Simulation summary

According to r2SCAN, the Mo(C) defect in 4H-SiC (4H polytype, C(h) site, neutral, Mo relaxed off-site into an interstitial-vacancy-like configuration) has a distance of the molybdenum atom from its nominal lattice position of 1.09 angstrom.